Calculated properties

RPBE//rev-vdW-DF2 predicts that the reaction Ir(C2H4)2(Cp)* → Ir(cyclo[CCHCHCHCH])(C2H4)2* + H* on Ir(211) precovered with 7.7 CO per nm² (1.82 nm² cell) (remark: the barrier may be far too high, as the top wasn't joined to the reactant; no saddle, as the path falls straight to the products; the reactant is unbound in this method, so this means little) has a barrier along the proposed path, relative to the adsorbed reactant of 1.73 eV. RPBE//rev-vdW-DF2 gives the reaction MoOI3* → MoI3* + O* on Mo/Si-terminated tetragonal MoSi2(110) (remark: the barrier may be far too high, as the top wasn't joined to the reactant; no saddle, as the path falls straight to the products) a barrier along the proposed path, relative to the adsorbed reactant of 0.78 eV.